When tetragonal Nb₅V₂ (space group I4/mmm, no. 139) is calculated with r²SCAN, the density is 7.91 g/cm³, the formation energy with respect to competing phases is 56 meV atom⁻¹, the atomization energy per atom is 5.90 eV atom⁻¹ and the N(EF) is 1.11 per eV per atom. When orthorhombic RbDyZnTe₃ (space group Cmcm, no. 63) is calculated with r²SCAN, the density is 5.52 g/cm³ and the formation energy with respect to competing phases is -4 meV atom⁻¹. We ran r²SCAN on hexagonal Tc₃Pd (space group P6₃/mmc, no. 194) and found that its density is 11.64 g/cm³, its formation energy with respect to competing phases is -47 meV atom⁻¹, its atomization energy per atom is 5.81 eV atom⁻¹ and its N(EF) is 0.39 per eV per atom. When MgIn2GeN4 (space group Pmn21) is calculated with r²SCAN, the density is 5.85 g/cm³, the formation energy with respect to competing phases is 13 meV atom⁻¹ and the atomization energy per atom is 4.10 eV atom⁻¹.